DFT results

According to DFT-r2SCAN, an O atom (bonded to 2 Ga and 1 Zn; 3.12 Å from the defect) at an O vacancy (charge 0; the missing O was bonded to 2 Ga and 1 Zn; nearest metals Ga at 1.2 Å, Ga at 1.5 Å, Zn at 2.7 Å, Ga at 3.5 Å and Zn at 3.6 Å) in gallium zinc oxide (amorphous, 2 Ga per 1 Zn) (remark: not checked against measurements; a learned potential made the glass; includes a lasting rearrangement of the glass; with the core hole its sign may differ) has an initial-state O 1s binding-energy shift (relative to its element's mean in the defect-free film) of 0.36 eV and an initial-state O 1s binding-energy shift (relative to the same atom without the defect) of 0.24 eV.